First-principles data

KCsSe in P4/nmm, #129 was studied in r²SCAN (remark: without LO-TO splitting), where its highest Γ-point phonon frequency equals 148 cm-1.